First-principles data

At the r2SCAN level, a Ga atom (bonded to 4 O; 2.90 Å from the defect) at an O vacancy holding one H (charge +1; as H on metal; the missing O was bonded to 2 Ga and 1 Zn; nearest metals Ga at 1.8 Å, Zn at 1.8 Å, Ga at 2.9 Å, Zn at 3.8 Å and Ga at 3.9 Å) in amorphous InGaZnO4 (remark: not checked against measurements; a learned potential made the glass; without the cell's charged background, about 0.2 eV higher per unit of positive charge; with the core hole its sign may differ) shows an initial-state gallium 1s core-electron binding energy minus its mean value in the film without defects of 0.34 eV and an initial-state contribution to the Ga 1s binding energy shift, referenced to the same atom with no defect present of 0.42 eV.